{"compound": "clean TiN(100) surface", "system": "ordered monolayer of the alcohol C10H5F17O (R-OH → RO* + ½ H2, R = 1H,1H,2H,2H-perfluorodecyl), 3.74 molecules per nm², 2 per cell", "method": "rev-vdW-DF2", "remark": "this kind of calculation missed its lab check; such changes were mostly too negative", "work-function modification Δϕ due to the coating [eV]": 1.91}
{"compound": "sulfur diffusion along the CSL heterointerface of Ir(111) and N-terminated TaN(0001) in the WC structure", "system": "matched at 16:13 surface cells, rotated by 13.9°, TaN strained by 2.7% and 2.7%", "method": "RPBE", "remark": "the same calculation in r2SCAN missed its lab check; an idealized interface", "sum of migration energy along [-101] and any defect formation energy [eV]": 1.60, "sum of migration energy along [1-21] and any defect formation energy [eV]": 1.60, "activation energy difference relative to bulk diffusion, along the easiest direction [eV]": -1.03, "minimum Qgb plus segregation energy, relative to lattice diffusion [eV]": -3.31}